Simulation summary

With DFT-r2SCAN, we obtain for a (010)-oriented surface of monoclinic Ca3Si8P14 (P2_1/c) (terminated by 3 P over 3 Si) a WF of 5.22 eV.